Relaxed structures from a DFT study of these cases:
- W on Ga's site with added H near the interface of amorphous Al2O3 on amorphous InGa3Zn2O8
- W on Ga's site near the interface of amorphous Al2O3 on amorphous InGa3Zn2O8

They can include metastable forms and reference structures, such as a clean host or a free molecule. Learned potentials proposed many of the starting structures, and made any amorphous part.

A periodic cell (Al52Ga29HIn10O158WZn20, charge +4), relaxed in r2SCAN:
271
Lattice="11 0 0 0 11 0 0 0 25.3497" pbc="T T T"
Ga 8.362 3.885 0.178
In 2.452 3.897 0.265
O 7.787 9.335 0.28
O 0.287 9.983 0.265
Zn 7.155 0.205 0.531
Zn 3.563 0.873 0.492
Ga 5.513 5.095 0.903
O 5.906 7.081 0.854
Ga 9.573 9.151 0.938
O 3.674 5.449 1.048
Ga 3.182 7.245 1.001
O 8.918 5.475 1.108
O 5.78 3.099 1.167
In 10.907 6.223 1.269
O 1.407 7.796 1.256
O 3.398 10.174 1.421
O 0.352 1.102 1.642
O 2.989 2.383 1.621
O 8.92 2.805 1.572
Zn 10.891 2.985 1.551
Zn 1.561 9.872 1.797
O 8.94 10.566 2.134
O 6.083 0.316 2.285
O 0.628 4.524 2.42
O 9.852 7.843 2.459
O 3.918 7.813 2.648
Ga 6.059 2.158 2.658
Ga 5.659 7.238 2.749
O 5.971 5.383 2.767
Zn 8.338 6.348 2.783
Ga 4.373 10.439 2.89
Ga 10.294 0.463 2.994
Zn 8.824 3.539 3.292
O 7.239 7.866 3.348
Ga 2.871 2.109 3.394
In 7.419 9.888 3.46
O 0.468 9.954 3.47
O 3.099 0.358 3.911
O 4.667 2.613 3.898
Ga 10.97 8.163 3.904
Zn 4.809 4.662 4.043
O 1.104 6.746 3.97
O 9.908 1.89 4.139
O 7.202 2.39 4.096
Ga 1.19 4.805 4.137
O 8.803 5.143 4.246
Zn 2.983 7.068 4.23
O 5.417 9.812 4.236
O 1.718 2.809 4.579
O 3.059 5.073 4.709
Zn 1.658 10.646 4.926
O 8.656 10.641 4.953
O 4.816 7.229 5.136
Ga 8.345 1.447 5.24
O 2.652 8.935 5.465
Ga 5.541 2.451 5.589
Ga 4.523 8.969 5.57
Zn 0.053 2.433 5.726
O 5.961 4.29 5.779
O 10.814 8.314 5.811
O 0.498 4.515 5.863
O 0.283 0.29 6.141
In 7.987 4.785 6.107
O 6.529 0.977 6.235
O 8.799 2.75 6.516
In 2.536 3.894 6.525
Zn 5.006 6.036 6.55
In 9.69 9.862 6.648
O 4.064 2.329 6.74
Ga 1.472 8.313 6.782
O 7.538 9.021 6.948
Zn 10.887 5.957 6.994
H 7.268 8.087 7.094
O 5.039 9.922 7.062
O 9.094 5.883 7.394
O 1.57 6.683 7.523
O 1.184 2.514 7.57
Zn 1.365 0.529 7.719
W 6.613 10.613 7.659
O 8.423 0.262 7.793
O 3.818 5.044 7.766
O 6.259 6.383 7.931
O 1.636 9.594 8.087
Ga 4.352 1.829 8.473
In 8.139 2.316 8.51
O 9.859 9.342 8.707
O 6.077 1.158 8.757
O 7.11 4.049 8.821
O 3.172 0.495 8.915
Ga 5.404 4.745 8.889
O 4.09 8.123 8.865
Zn 2.919 6.469 8.962
Ga 3.175 9.602 9.1
Ga 0.385 2.91 9.179
Zn 8.671 5.349 9.219
O 6.482 9.823 9.384
O 9.67 3.4 9.529
O 0.166 0.959 9.602
In 5.998 7.636 9.623
O 4.457 3.172 9.694
O 1.641 4.069 9.89
Ga 9.606 7.982 9.942
Ga 9.691 10.795 9.909
O 10.407 6.356 9.98
O 7.963 7.117 10.1
O 4.787 5.91 10.189
Zn 1.799 0.438 10.43
O 8.364 1.055 10.413
Zn 6.505 0.384 10.682
Ga 3.093 3.433 10.885
O 2.262 6.877 10.876
O 2.709 9.809 10.983
O 9.82 9.431 11.191
In 0.685 5.43 11.28
O 2.467 1.812 11.589
In 9.212 2.64 11.701
Zn 7.774 6.339 11.944
Ga 4.144 6.388 11.859
O 5.31 0.995 12.01
Ga 2.1 8.37 12.021
O 0.015 3.556 12.105
O 8.191 4.493 12.124
O 5.919 7.31 12.057
O 3.385 4.664 12.209
Zn 3.667 0.211 12.509
O 10.285 1.029 12.806
Ga 1.046 1.518 12.863
Ga 9.788 9.08 13.009
O 3.461 7.653 13.076
O 8.392 7.85 13.084
O 0.59 8.358 13.1
O 0.555 5.693 13.349
Ga 6.161 1.841 13.415
O 2.007 10.957 13.418
O 8.011 2.08 13.534
Ga 6.614 8.359 13.505
O 5.976 3.661 13.598
O 6.515 10.155 13.748
Zn 4.107 4.072 13.849
Al 7.806 4.078 13.819
Al 0.147 4.079 13.926
O 1.365 2.772 14.068
Al 0.68 7.082 14.375
O 9.684 10.051 14.539
Ga 9.412 0.952 14.617
O 9.487 3.97 14.582
O 7.458 5.623 14.728
Al 3.734 7.548 14.92
O 4.189 5.724 14.989
O 5.749 7.635 15.036
O 5.462 1.387 15.106
O 3.406 9.354 15.131
Al 2.02 10.461 15.137
O 2.088 6.83 15.322
Al 6.44 10.881 15.335
O 10.301 7.305 15.389
O 3.282 3.443 15.553
Al 5.86 5.8 15.607
Al 8.721 6.526 15.724
Al 1.468 2.514 15.846
O 0.806 4.32 15.818
O 8.02 0.429 15.907
O 10.533 1.916 15.892
Al 2.522 5.143 15.861
O 2.289 0.95 16.018
O 0.712 9.634 16.032
O 8.247 8.246 16.097
Al 9.948 9.007 16.058
Al 4.782 2.708 16.198
Al 9.79 3.572 16.394
O 5.829 4.133 16.452
O 5.753 9.812 16.519
Al 6.599 8.23 16.739
Al 4.091 9.395 16.782
O 8.993 5.195 16.898
O 8.11 2.88 16.961
O 4.071 7.659 16.978
O 6.703 6.386 17.148
Al 7.341 4.433 17.359
Al 7.994 1.226 17.494
O 2.612 5.309 17.601
O 4.336 1.937 17.668
O 2.926 10.211 17.681
O 1.584 2.585 17.753
Al 1.187 9.624 17.769
Al 2.71 1.031 17.919
Al 2.909 6.982 18.139
O 10.225 9.13 18.065
O 10.354 3.487 18.206
O 1.441 7.956 18.245
O 6.568 0.618 18.333
Al 1.27 4.34 18.375
O 9.402 0.826 18.482
Al 10.958 1.817 18.531
O 6.898 8.541 18.464
O 0.944 0.228 18.555
O 0.187 5.712 18.672
Al 7.312 6.848 18.929
Al 9.517 5.059 19.001
Al 10.814 7.429 18.985
O 7.568 4.78 19.081
O 9.057 6.869 19.079
Al 5.161 1.547 19.208
Al 9.503 10.253 19.328
Al 6.431 10.061 19.38
O 4.78 9.341 19.634
O 3.424 0.935 19.679
O 3.554 6.796 19.747
O 2.015 4.221 20.047
O 6 2.902 20.111
O 6.04 6.447 20.098
O 0.53 1.913 20.233
O 8.016 10.068 20.222
Al 1.056 0.151 20.441
Al 6.193 4.699 20.497
O 5.744 0.438 20.619
Al 4.968 7.828 20.63
O 2.164 9.718 20.581
O 0.223 7.492 20.712
O 10.509 10.314 20.736
Al 3.833 10.455 20.658
O 9.779 4.741 20.768
Al 3.037 5.495 20.796
Al 1.413 3.021 21.222
Al 6.599 1.784 21.432
O 4.468 4.634 21.415
Al 1.794 8.136 21.537
Al 0.159 5.804 21.558
O 6.293 8.578 21.638
O 8.294 2.222 21.915
O 1.913 6.262 21.892
O 3.67 8.161 21.904
Al 7.697 9.508 21.873
O 7.23 4.814 22.007
Al 8.823 3.98 22.062
O 1.075 0.399 22.231
O 2.802 2.424 22.187
O 0.583 4.023 22.357
Al 10.706 10.168 22.55
O 3.974 10.884 22.487
Al 4.219 3.369 22.628
O 9.194 9.022 22.7
O 5.703 2.421 22.817
O 7.177 0.002 22.868
Al 2.55 0.826 22.969
O 10.219 6.046 23.04
O 0.882 8.837 23.045
Al 8.479 1.253 23.435
Al 6.661 5.716 23.424
Al 4.233 7.862 23.516
Al 5.445 10.69 23.475
O 5.112 6.39 23.626
Al 9.396 7.467 23.564
O 10.021 0.473 23.826
O 9.249 3.804 23.845
Al 10.982 4.317 23.956
O 7.711 7.053 23.96
O 5.42 9.069 24.197
O 4.111 3.417 24.4
O 2.102 0.717 24.627
Al 5.809 2.568 24.701
O 2.879 7.973 24.656
O 7.585 1.875 24.832
O 6.674 4.497 24.79
Al 1.066 8.443 24.791
O 5.279 0.779 24.893
O 0.48 2.791 24.984
O 0.981 5.307 25.048
Al 6.684 8.099 24.993
Al 0.386 0.881 25.12
O 10.275 7.794 25.078

A periodic cell (Al52Ga29HIn10O158WZn20, charge +4), relaxed in r2SCAN:
271
Lattice="11 0 0 0 11 0 0 0 25.3497" pbc="T T T"
Ga 8.37 3.879 0.199
In 2.463 3.893 0.267
O 7.797 9.34 0.297
O 0.274 9.986 0.296
Zn 3.571 0.841 0.507
Zn 7.119 0.186 0.555
Ga 5.52 5.106 0.9
O 5.913 7.086 0.875
Ga 3.184 7.245 1.023
Ga 9.566 9.152 0.969
O 3.676 5.447 1.07
O 8.912 5.479 1.13
O 5.771 3.088 1.169
In 10.903 6.225 1.263
O 1.408 7.797 1.272
O 3.37 10.185 1.487
O 2.975 2.361 1.611
O 8.938 2.825 1.611
Zn 10.896 3.001 1.57
O 0.346 1.113 1.672
Zn 1.538 9.857 1.825
O 8.927 10.543 2.216
O 6.05 0.27 2.321
O 0.634 4.547 2.422
O 9.854 7.836 2.47
Ga 6.022 2.121 2.646
O 3.925 7.83 2.662
O 5.958 5.378 2.768
Zn 8.342 6.359 2.804
Ga 5.661 7.236 2.776
Ga 10.284 0.481 3.012
Ga 4.344 10.36 2.972
Zn 8.747 3.587 3.317
Ga 2.834 2.07 3.376
O 7.241 7.87 3.361
In 7.382 9.89 3.536
O 0.454 9.959 3.506
O 4.622 2.606 3.863
Ga 10.953 8.162 3.921
O 3.115 0.357 3.988
O 7.191 2.403 4.037
Zn 4.726 4.652 3.96
O 1.109 6.766 3.995
Ga 1.195 4.831 4.135
O 9.866 1.869 4.204
O 8.729 5.174 4.309
Zn 2.985 7.146 4.281
O 5.393 9.765 4.321
O 1.706 2.824 4.546
O 3.04 5.092 4.752
Zn 1.692 10.564 4.953
O 8.55 10.64 5.103
O 4.806 7.21 5.173
Ga 8.274 1.5 5.254
O 2.688 8.886 5.505
Ga 5.439 2.483 5.564
Zn 0.09 2.422 5.681
O 5.859 4.273 5.717
O 0.455 4.5 5.834
O 10.795 8.33 5.828
Ga 4.641 8.921 5.785
O 0.331 0.323 6.141
O 6.406 0.988 6.116
In 7.823 4.922 6.159
H 4.143 0.226 6.538
Zn 4.83 5.904 6.492
O 8.547 2.802 6.576
In 2.465 3.912 6.558
O 3.972 2.294 6.741
In 9.793 9.952 6.652
Ga 1.482 8.281 6.797
O 6.593 9.068 6.799
Zn 10.823 5.918 6.979
O 4.507 10.447 6.999
O 9.067 5.823 7.482
O 1.499 6.641 7.517
W 6.583 10.691 7.531
O 1.117 2.53 7.574
O 8.307 0.246 7.745
Zn 1.361 0.554 7.764
O 3.741 5.012 7.837
O 6.268 6.052 7.771
O 1.585 9.595 8.091
O 4.073 8.161 8.357
Ga 4.292 1.899 8.517
In 8.026 2.392 8.58
O 6.026 1.274 8.695
O 9.707 9.391 8.684
O 3.103 0.562 8.948
Ga 5.372 4.767 9.001
Zn 2.875 6.501 8.961
In 6.036 7.695 9.047
Ga 3.232 9.639 8.955
Ga 0.366 2.878 9.215
O 7.065 4.059 9.28
Zn 8.609 5.325 9.308
O 6.253 9.896 9.253
O 0.192 0.925 9.639
O 9.656 3.345 9.565
O 4.405 3.23 9.746
O 1.593 4.066 9.911
Ga 9.498 8.014 9.931
O 7.798 7.282 10.037
Ga 9.703 10.814 9.976
O 4.801 6.192 10.107
O 10.164 6.339 10.13
O 8.326 1.027 10.389
Zn 1.823 0.347 10.49
Zn 6.429 0.392 10.589
O 2.04 6.911 10.714
Ga 3.026 3.452 10.93
O 2.825 9.731 10.887
O 9.89 9.419 11.177
In 0.603 5.442 11.272
O 2.47 1.8 11.591
In 9.213 2.631 11.709
Zn 7.839 6.336 11.862
Ga 4.432 6.359 11.923
Ga 2.148 8.295 11.927
O 5.347 0.972 12.026
O 0.03 3.536 12.12
O 8.27 4.502 12.153
O 3.517 4.704 12.17
O 6.082 7.017 12.395
Zn 3.71 0.197 12.531
O 10.304 0.992 12.775
Ga 1.056 1.513 12.858
O 3.521 7.612 12.986
Ga 9.881 9.073 13.004
O 8.515 7.825 13.057
O 0.675 8.361 13.092
O 0.577 5.684 13.346
Ga 6.211 1.835 13.415
O 2.037 10.942 13.392
O 8.058 2.066 13.546
O 6.03 3.654 13.605
Ga 6.763 8.278 13.614
Zn 4.159 4.075 13.841
Al 7.846 4.104 13.835
O 6.575 10.079 13.779
Al 0.176 4.073 13.938
O 1.393 2.759 14.065
Al 0.721 7.079 14.362
O 9.73 10.039 14.54
Ga 9.435 0.933 14.618
O 9.52 3.974 14.609
O 7.503 5.617 14.784
Al 3.78 7.531 14.869
O 4.238 5.716 14.982
O 5.502 1.366 15.096
O 5.788 7.628 15.116
O 3.446 9.331 15.102
Al 2.053 10.439 15.117
O 2.141 6.818 15.286
Al 6.474 10.852 15.338
O 10.353 7.292 15.402
O 3.326 3.433 15.537
Al 5.895 5.799 15.642
Al 1.506 2.501 15.841
O 0.852 4.31 15.816
Al 8.782 6.502 15.752
O 8.051 0.413 15.916
O 10.561 1.903 15.888
Al 2.565 5.137 15.858
O 2.321 0.931 16
O 0.754 9.615 16.028
O 8.28 8.225 16.097
Al 9.986 8.994 16.061
Al 4.822 2.693 16.192
Al 9.815 3.553 16.409
O 5.858 4.123 16.469
O 5.784 9.809 16.547
Al 6.631 8.218 16.767
Al 4.12 9.369 16.764
O 9.037 5.181 16.939
O 8.138 2.872 16.977
O 4.092 7.645 16.997
O 6.736 6.367 17.196
Al 7.369 4.427 17.381
Al 8.024 1.214 17.501
O 2.639 5.301 17.601
O 4.371 1.921 17.66
O 1.622 2.567 17.747
O 2.962 10.195 17.667
Al 1.224 9.61 17.766
Al 2.746 1.012 17.909
O 10.251 9.119 18.063
O 10.397 3.47 18.212
Al 2.938 6.971 18.152
O 1.467 7.945 18.257
O 6.602 0.615 18.351
Al 1.3 4.325 18.377
O 9.434 0.811 18.484
Al 10.995 1.797 18.53
O 6.94 8.536 18.485
O 0.98 0.211 18.556
O 0.22 5.699 18.691
Al 9.546 5.047 19.009
Al 7.342 6.838 18.953
Al 10.844 7.419 18.997
O 7.596 4.763 19.107
O 9.088 6.859 19.098
Al 5.187 1.541 19.21
Al 9.524 10.236 19.332
Al 6.456 10.056 19.389
O 3.455 0.924 19.673
O 4.811 9.329 19.656
O 3.577 6.785 19.763
O 6.015 2.895 20.126
O 2.042 4.205 20.054
O 6.068 6.442 20.122
O 0.56 1.896 20.234
O 8.038 10.066 20.238
Al 1.08 0.135 20.444
Al 6.217 4.691 20.511
O 5.762 0.431 20.632
O 2.194 9.711 20.596
O 0.247 7.487 20.725
Al 4.989 7.819 20.652
O 10.535 10.297 20.738
Al 3.862 10.454 20.664
O 9.8 4.729 20.78
Al 3.055 5.483 20.808
Al 1.429 3.009 21.229
Al 6.615 1.778 21.446
O 4.488 4.628 21.431
Al 0.174 5.797 21.568
Al 1.816 8.127 21.552
O 6.31 8.569 21.671
O 8.307 2.216 21.937
O 1.929 6.247 21.905
O 3.687 8.142 21.926
Al 7.714 9.505 21.888
O 7.247 4.808 22.026
Al 8.841 3.974 22.077
O 1.087 0.392 22.236
O 2.817 2.41 22.198
O 0.596 4.006 22.368
O 3.988 10.876 22.498
Al 4.233 3.358 22.636
Al 10.721 10.164 22.555
O 9.211 9.018 22.712
O 5.716 2.409 22.833
O 7.191 10.996 22.887
Al 2.559 0.813 22.982
O 10.229 6.04 23.048
O 0.897 8.835 23.062
Al 6.676 5.714 23.44
Al 8.488 1.247 23.459
Al 4.245 7.855 23.541
Al 5.459 10.679 23.483
Al 9.409 7.463 23.575
O 5.127 6.384 23.661
O 10.036 0.471 23.839
O 9.259 3.8 23.866
Al 10.994 4.304 23.966
O 7.725 7.051 23.979
O 5.428 9.066 24.221
O 4.12 3.417 24.405
O 2.105 0.693 24.64
Al 5.815 2.562 24.714
O 2.888 7.975 24.679
O 6.687 4.493 24.805
Al 1.071 8.447 24.808
O 5.287 0.766 24.908
O 7.594 1.866 24.862
O 0.49 2.784 25.003
Al 6.697 8.096 25.012
Al 0.391 0.88 25.137
O 0.99 5.301 25.053
O 10.281 7.796 25.092

A periodic cell (Al52Ga29HIn10O158WZn20, charge +4), relaxed in r2SCAN:
271
Lattice="11 0 0 0 11 0 0 0 25.3497" pbc="T T T"
In 2.45 3.897 0.227
Ga 8.359 3.949 0.185
O 7.79 9.344 0.251
O 0.273 9.999 0.285
Zn 3.555 0.857 0.501
Zn 7.195 0.214 0.585
O 5.876 7.107 0.816
Ga 5.493 5.115 0.866
Ga 9.553 9.184 0.943
O 3.652 5.453 1.044
Ga 3.152 7.249 1.018
O 5.739 3.121 1.138
O 8.88 5.547 1.129
In 10.882 6.254 1.277
O 1.388 7.813 1.278
O 3.367 10.184 1.47
O 2.939 2.385 1.596
O 8.908 2.896 1.592
Zn 10.886 3.011 1.582
O 0.294 1.118 1.666
Zn 1.52 9.909 1.833
O 8.866 10.619 2.113
O 6.041 0.334 2.326
O 0.55 4.58 2.477
O 9.828 7.898 2.472
Ga 6.038 2.192 2.624
O 5.946 5.422 2.731
Ga 5.643 7.277 2.687
O 3.893 7.806 2.668
Zn 8.323 6.456 2.801
Ga 4.332 10.46 2.947
Ga 10.205 0.509 3.027
Zn 8.773 3.735 3.27
O 7.182 7.952 3.323
Ga 2.828 2.128 3.367
O 0.406 10.004 3.49
In 7.357 9.963 3.527
O 4.621 2.653 3.833
O 3.046 0.394 3.931
Zn 4.718 4.717 3.944
Ga 10.91 8.219 3.942
O 7.195 2.536 4.001
O 9.929 2.034 4.123
O 1.062 6.816 4.055
Ga 1.156 4.872 4.171
O 8.725 5.293 4.308
Zn 2.95 7.142 4.276
O 5.345 9.838 4.32
O 1.735 2.853 4.586
O 3.022 5.127 4.732
O 8.719 10.825 4.849
Zn 1.603 10.687 4.94
Ga 8.348 1.645 5.158
O 4.706 7.307 5.268
Ga 5.463 2.553 5.516
O 2.557 9.005 5.525
Zn 0.1 2.44 5.697
O 5.838 4.361 5.685
Ga 4.431 9.037 5.691
O 10.701 8.412 5.839
O 0.466 4.504 5.88
O 6.444 1.005 5.969
O 0.247 0.354 6.169
In 7.81 4.998 6.153
O 8.541 2.916 6.503
In 2.501 3.891 6.542
Zn 4.808 5.971 6.541
O 7.363 9.299 6.649
In 9.602 9.996 6.641
O 4.059 2.354 6.735
Ga 1.357 8.322 6.796
Zn 10.826 5.893 7.046
O 4.811 10.141 7.154
W 6.558 10.722 7.315
O 9.061 5.848 7.505
O 1.494 6.681 7.507
O 1.174 2.509 7.588
O 8.349 0.434 7.717
Zn 1.329 0.511 7.756
O 6.26 6.052 7.804
O 3.727 5.013 7.855
O 1.514 9.553 8.165
Ga 4.315 1.78 8.454
In 8.113 2.367 8.517
O 6.037 1.098 8.701
O 4.077 8.087 8.657
O 9.523 9.394 8.741
O 3.109 0.473 8.899
Ga 5.37 4.664 8.97
Zn 2.834 6.459 8.976
Ga 3.159 9.564 9.024
Ga 0.404 2.877 9.212
O 7.081 3.982 9.206
In 6.024 7.546 9.241
H 7.663 9.487 9.213
Zn 8.64 5.283 9.318
O 6.703 9.703 9.254
O 0.206 0.921 9.645
O 9.691 3.349 9.554
O 4.42 3.115 9.698
O 1.634 4.051 9.925
Ga 9.57 7.962 9.96
Ga 9.734 10.809 10.015
O 10.288 6.309 10.06
O 7.878 7.173 10.089
O 4.853 6.003 10.18
O 8.37 1.02 10.441
Zn 1.84 0.362 10.478
Zn 6.496 0.429 10.57
O 2.111 6.873 10.776
Ga 3.078 3.408 10.911
O 2.797 9.736 10.947
O 9.968 9.384 11.194
In 0.65 5.411 11.298
O 2.495 1.776 11.602
In 9.231 2.612 11.714
Zn 7.823 6.305 11.926
O 5.367 0.923 12.005
Ga 4.397 6.315 11.95
Ga 2.151 8.282 11.974
O 0.039 3.521 12.128
O 8.265 4.471 12.158
O 3.499 4.647 12.191
O 6.054 7.077 12.332
Zn 3.721 0.152 12.52
O 10.322 0.976 12.79
Ga 1.078 1.483 12.874
O 3.519 7.583 13.024
Ga 9.892 9.052 13.023
O 8.503 7.824 13.068
O 0.681 8.336 13.13
Ga 6.214 1.79 13.41
O 0.578 5.664 13.368
O 2.054 10.923 13.414
O 8.061 2.04 13.555
O 6.026 3.613 13.596
Ga 6.744 8.285 13.607
Al 7.844 4.06 13.84
O 6.567 10.083 13.789
Al 0.178 4.049 13.947
Zn 4.156 4.027 13.856
O 1.396 2.738 14.076
Al 0.722 7.052 14.393
Ga 9.439 0.917 14.627
O 9.52 3.945 14.611
O 9.726 10.023 14.551
O 7.498 5.594 14.767
Al 3.78 7.51 14.897
O 4.239 5.689 14.982
O 5.499 1.347 15.1
O 5.788 7.607 15.108
O 3.446 9.31 15.122
Al 2.057 10.42 15.135
O 2.142 6.794 15.316
O 10.346 7.274 15.416
Al 6.472 10.84 15.356
O 3.324 3.41 15.552
Al 5.896 5.775 15.637
O 0.85 4.29 15.825
Al 8.769 6.487 15.752
O 8.052 0.395 15.926
O 10.562 1.885 15.901
Al 1.501 2.481 15.853
Al 2.567 5.11 15.868
O 2.318 0.915 16.015
O 0.75 9.599 16.037
O 8.274 8.21 16.099
Al 9.981 8.979 16.072
Al 4.822 2.671 16.199
Al 9.813 3.536 16.413
O 5.859 4.101 16.466
O 5.78 9.787 16.552
Al 6.627 8.198 16.767
Al 4.119 9.352 16.784
O 9.03 5.163 16.932
O 8.136 2.853 16.977
O 4.096 7.623 17
O 6.738 6.347 17.186
Al 7.368 4.407 17.381
Al 8.02 1.199 17.508
O 2.64 5.279 17.61
O 4.366 1.901 17.666
O 2.954 10.179 17.676
O 1.617 2.555 17.756
Al 1.218 9.598 17.775
Al 2.739 0.998 17.919
O 10.245 9.106 18.068
O 10.39 3.459 18.217
Al 2.93 6.953 18.151
O 6.595 0.596 18.35
O 1.462 7.93 18.254
Al 1.292 4.313 18.38
O 9.431 0.802 18.488
Al 10.989 1.787 18.532
O 6.933 8.515 18.486
O 0.973 0.202 18.559
O 0.212 5.688 18.682
Al 9.543 5.035 19.012
Al 7.336 6.82 18.954
Al 10.837 7.406 18.994
O 7.594 4.745 19.105
O 9.081 6.844 19.096
Al 5.18 1.52 19.214
Al 9.521 10.228 19.334
Al 6.448 10.035 19.389
O 4.796 9.316 19.641
O 3.445 0.911 19.679
O 3.565 6.777 19.763
O 6.014 2.872 20.123
O 2.022 4.204 20.061
O 6.05 6.419 20.104
O 0.55 1.892 20.236
O 8.033 10.064 20.232
Al 1.074 0.132 20.446
Al 6.204 4.671 20.499
O 5.751 0.409 20.63
Al 4.981 7.805 20.638
O 2.181 9.705 20.591
O 0.241 7.476 20.721
O 10.529 10.293 20.739
Al 3.854 10.436 20.669
O 9.798 4.724 20.785
Al 3.046 5.477 20.809
Al 1.412 3.007 21.235
Al 6.612 1.751 21.445
O 4.48 4.612 21.413
Al 1.806 8.127 21.549
Al 0.175 5.794 21.571
O 6.32 8.547 21.633
O 8.302 2.212 21.934
O 1.929 6.25 21.91
O 3.68 8.158 21.912
Al 7.703 9.503 21.879
O 7.235 4.802 22.009
Al 8.825 3.969 22.07
O 1.077 0.391 22.236
O 2.805 2.406 22.192
O 0.596 4.013 22.379
O 3.976 10.88 22.5
Al 4.228 3.346 22.618
Al 10.711 10.168 22.555
O 9.201 9.026 22.707
O 5.708 2.395 22.824
O 7.175 0.002 22.868
Al 2.548 0.815 22.982
O 10.238 6.051 23.053
O 0.886 8.836 23.058
Al 6.66 5.725 23.408
Al 8.476 1.245 23.456
Al 4.225 7.862 23.53
Al 5.445 10.703 23.494
O 5.108 6.389 23.621
Al 9.405 7.472 23.569
O 10.023 0.477 23.838
O 9.243 3.825 23.858
O 7.715 7.055 23.948
Al 10.976 4.33 23.967
O 5.416 9.074 24.186
O 4.115 3.428 24.383
O 2.087 0.718 24.639
Al 5.808 2.559 24.702
O 2.872 7.982 24.674
O 6.677 4.516 24.782
Al 1.058 8.461 24.808
O 5.271 0.779 24.916
O 7.582 1.866 24.853
O 0.472 2.805 25.004
Al 6.69 8.113 24.968
Al 0.371 0.898 25.141
O 0.965 5.315 25.075
O 10.27 7.812 25.088
